Simulation summary

We ran G0W0 from r2SCAN on NaTeO3 in R3 (gap: G0W0) and found that its minimum vertical gap from one-shot GW before the excitonic correction is 2.68 eV.
When CaZr(BO3)2 in R-3 is calculated with r²SCAN, the calculated band gap is 5.0 eV.
We ran PBEsol on Ba$_{2}$TiTaO$_{6}$ in Fm-3m, No. 225 and found that its atomic volume is 13 Å^3/atom.
We ran r²SCAN on an ordered Ta$_{1.25}$Nb$_{0.75}$O$_{3}$(12-38) slab in R-3, No. 148 and found that its surface energy per unit area is 1.4 J/m².
We ran HSE06 on Sc$_{3}$Al$_{5}$O$_{12}$ in Ia-3d, No. 230 and found that its calculated smallest direct band-gap energy E$_{g}$,dir is 5.90 eV, its calculated density is 3.87 g/cc and its energy relative to competing phases is 32 meV per atom.
We ran ensemble Monte Carlo (on r2SCAN's valleys corrected by HSE06) on SrCdSn$_{2}$O$_{6}$ in R3, No. 146 (bands: hse06, direction: fastest, kelvin: 300, field: 300, length: 50) and found that its peak drift velocity v$_{p}$ of electrons is 2.44 10⁷ cm/s, its applied field needed to bring electrons to 90% of their highest drift velocity is 280 kV/cm, its electron drift velocity v$_{d}$ at E = 300 kV/cm is 2.32 10⁷ cm/s, its average energy per electron in an electric field of 300 kV/cm is 0.428 eV, its electron ⟨v⟩ over the first 50 nm travelled at F = 300 kV/cm is 2.14 10⁷ cm/s and its μ$_{e}$ along the field (Monte Carlo) is 200 cm²/(V s).
We ran r2SCAN+U on Na$_{3}$Ni$_{2}$SbO$_{6}$ in C2/m, No. 12 and found that its calculated density is 5.17 g/cc and its energy relative to competing phases is -49 meV per atom.
When Ga$_{2}$V$_{4}$O$_{13}$ in C2/m, No. 12 is calculated with r2SCAN+U, of the electrons alone, at long wavelengths, the optical birefringence is 0.298 and the RI is 2.354.
When Li$_{2}$BeGeSe$_{4}$ in I-4, No. 82 (temperature: 300) is calculated with Boltzmann equation in PET-MAD, on a structure that the potential relaxed and DFT didn't, the average lattice thermal conductivity at 300 K from the Boltzmann transport equation with a machine-learned potential is 9.59 W m⁻¹ K⁻¹, the phonon thermal conductivity in the direction of highest conductivity at 300 K from Boltzmann transport calculations with an ML potential is 10.71 W m⁻¹ K⁻¹, the lattice thermal conductivity along the least conductive direction at 300 K (BTE, machine-learned potential) is 9.03 W m⁻¹ K⁻¹, the κ$_{L}$,max/κ$_{L}$,min at 300 K (MLIP, BTE) is 1.19, the average lattice thermal conductivity without isotope scattering at 300 K from the Boltzmann transport equation with a machine-learned interatomic potential is 10.04 W m⁻¹ K⁻¹ and the mean frequency-normalised phonon linewidth at 300 K from MLIP-based Boltzmann transport is 1.25 %.
We ran HSE06 on MgZnBe2S4 in I-4 and found that its net spin moment is 0.0 μ_B/atom.
When the (110) surface of LiFe2GaRh2O8 in P43212 is calculated with r2SCAN+U, the surface energy per unit area is 1.6 J/m².
We ran PBEsol on a SrTl$_{4}$Te(010) slab in Cmcm, No. 63 and found that its surface energy per unit area is 0.1 J/m².
When the (001) surface of Cs2MgSnTe4 in C2/c is calculated with r2SCAN+rVV10, the surface energy per unit area is 0.2 J/m².
We ran HSE06 on Zr$_{2}$TiO$_{6}$ in P4$_{2}$/mnm, No. 136 and found that its calculated band gap is 4.2 eV.
We ran PBEsol on Y$_{3}$SiSe$_{2}$ in Immm, No. 71 and found that its line resistivity at 8 nm linewidth and 300 K (square cross-section) is 29.7 μΩ-cm.
When CaY4ReIr2AlH24 in R3m is calculated with r²SCAN, the formation energy from the elements is -0.5 eV/atom.